Fe-Os-Be compound FeOs₂Be₃ in No. 194
functional: r2SCAN
EFG V_zz (Os): 6.80 ×10²¹ V/m²
quadrupole asymmetry parameter for osmium: 0.00
magnitude of the Os quadrupole coupling constant: 141 MHz
highest-frequency Os NQR line: 70.7 MHz

barium gold antimonide BaAu₄Sb₄ in No. 86
functional: r²SCAN+rVV10
EFG V_zz (Au): 25.1 ×10²¹ V/m²
quadrupole asymmetry parameter for gold: 0.91

Sc-Pt-Ga compound Sc₅PtGa₄ in No. 123
functional: r2SCAN
EFG V_zz (Pt): -7.31 ×10²¹ V/m²
quadrupole asymmetry parameter for platinum: 0.00

strontium lanthanum antimonide SrLa₂Sb₂ in No. 127
functional: r²SCAN+rVV10
EFG V_zz (Sr): 0.91 ×10²¹ V/m²
quadrupole asymmetry parameter for strontium: 0.76
magnitude of the Sr quadrupole coupling constant: 6.73 MHz
highest-frequency Sr NQR line: 1.07 MHz
quadrupole asymmetry parameter for lanthanum: 0.59

Cs4AuSb in C2/c
functional: r2SCAN
EFG V_zz (Au): -15.5 ×10²¹ V/m²
quadrupole asymmetry parameter for gold: 0.06
magnitude of the Au quadrupole coupling constant: 205 MHz
highest-frequency Au NQR line: 103 MHz

V-W-Rh-Ir compound VWRhIr in No. 119
functional: r2SCAN
EFG V_zz (W): 1.00 ×10²¹ V/m²

V-Ir-Pt compound V₃IrPt₂ in No. 74
functional: r2SCAN
EFG V_zz (Ir): -1.40 ×10²¹ V/m²
quadrupole asymmetry parameter for iridium: 0.57
magnitude of the Ir quadrupole coupling constant: 27.5 MHz
highest-frequency Ir NQR line: 14.5 MHz

AuZn2Sn in Cm
functional: r2SCAN
EFG V_zz (Au): -12.1 ×10²¹ V/m²
quadrupole asymmetry parameter for gold: 0.88
magnitude of the Au quadrupole coupling constant: 161 MHz
highest-frequency Au NQR line: 90.1 MHz

Hf-Cu-Au compound HfCu₈Au₃ in No. 160
functional: r2SCAN
EFG V_zz (Hf): -4.29 ×10²¹ V/m²
magnitude of the Hf quadrupole coupling constant: 350 MHz
highest-frequency Hf NQR line: 75.0 MHz

Ag-Au-Ga compound Ag₃Au₂Ga₃ in No. 63
functional: r2SCAN
EFG V_zz (Au): 10.5 ×10²¹ V/m²
quadrupole asymmetry parameter for gold: 0.82
magnitude of the Au quadrupole coupling constant: 139 MHz
highest-frequency Au NQR line: 76.8 MHz

Y2Ir2O7 in Fd-3m
functional: r2SCAN
EFG V_zz (Ir): -10.5 ×10²¹ V/m²
quadrupole asymmetry parameter for iridium: 0.00
magnitude of the Ir quadrupole coupling constant: 207 MHz
highest-frequency Ir NQR line: 104 MHz

silver chromium iridium oxide AgCrIrO₆ in No. 163
functional: r2SCAN
EFG V_zz (Ir): 3.65 ×10²¹ V/m²
quadrupole asymmetry parameter for iridium: 0.78
magnitude of the Ir quadrupole coupling constant: 72.1 MHz
highest-frequency Ir NQR line: 39.5 MHz

FrCeAuTe3 in Cmcm
functional: r²SCAN+rVV10
EFG V_zz (Au): -5.05 ×10²¹ V/m²
quadrupole asymmetry parameter for gold: 0.18
magnitude of the Au quadrupole coupling constant: 66.8 MHz
highest-frequency Au NQR line: 33.6 MHz

Sr-Al compound Sr₃Al₂ in No. 65
functional: r2SCAN
EFG V_zz (Al): -1.46 ×10²¹ V/m²
quadrupole asymmetry parameter for aluminum: 0.64
magnitude of the Al quadrupole coupling constant: 5.18 MHz
highest-frequency Al NQR line: 1.45 MHz

mercury osmium fluoride Hg₃OsF₆ in No. 12
functional: r²SCAN+rVV10
EFG V_zz (Os): -3.11 ×10²¹ V/m²
quadrupole asymmetry parameter for osmium: 0.08
magnitude of the Os quadrupole coupling constant: 64.7 MHz
highest-frequency Os NQR line: 32.4 MHz

Sc-Ir-Zn-Al compound Sc₄IrZn₂Al in No. 166
functional: r2SCAN
EFG V_zz (Ir): 7.74 ×10²¹ V/m²
quadrupole asymmetry parameter for iridium: 0.00
magnitude of the Ir quadrupole coupling constant: 153 MHz
highest-frequency Ir NQR line: 76.4 MHz

LiHgI in Cmcm
functional: r²SCAN+rVV10
EFG V_zz (Li): 0.019 ×10²¹ V/m²
quadrupole asymmetry parameter for lithium: 0.01
magnitude of the Li quadrupole coupling constant: 0.018 MHz
highest-frequency Li NQR line: 0.009 MHz
EFG V_zz (Hg): -12.5 ×10²¹ V/m²
quadrupole asymmetry parameter for mercury: 0.89

Pt-In-Sn compound Pt₂InSn in No. 187
functional: r2SCAN
EFG V_zz (Pt): -30.3 ×10²¹ V/m²
quadrupole asymmetry parameter for platinum: 0.00

magnesium platinum zinc germanide MgPt₄Zn₂Ge in No. 123
functional: r2SCAN
EFG V_zz (Pt): 13.4 ×10²¹ V/m²
quadrupole asymmetry parameter for platinum: 0.73

Sc-Ru-Ir compound Sc₄RuIr in No. 123
functional: r2SCAN
EFG V_zz (Ir): 5.07 ×10²¹ V/m²
quadrupole asymmetry parameter for iridium: 0.00

C₁₂H₁₀Cl₂HgN₂O₄ in No. 2
functional: r²SCAN+rVV10
EFG V_zz (Hg): 9.89 ×10²¹ V/m²
quadrupole asymmetry parameter for mercury: 0.75

Ho-Au-Sn compound HoAuSn in No. 186
functional: r2SCAN
EFG V_zz (Au): 3.08 ×10²¹ V/m²
quadrupole asymmetry parameter for gold: 0.00
magnitude of the Au quadrupole coupling constant: 40.7 MHz
highest-frequency Au NQR line: 20.4 MHz

La-Y-Pt compound La₂YPt₂ in No. 127
functional: r2SCAN
EFG V_zz (Pt): 12.9 ×10²¹ V/m²
quadrupole asymmetry parameter for platinum: 0.92

Ba3Pt2 in P-3m1
functional: r2SCAN
EFG V_zz (Pt): -6.81 ×10²¹ V/m²
quadrupole asymmetry parameter for platinum: 0.00